We ran DFT-LDA on L10 AlTi (+2.25% uniaxial strain along [110], other dimensions held) (remark: without LO-TO splitting) and found that its highest zone-center phonon frequency is 310 cm-1.

When Mg5Y3 [I4/mmm] is calculated with MACE-MPA-0 (machine-learned potential) (remark: without LO-TO splitting), the highest zone-center phonon frequency is 221 cm-1.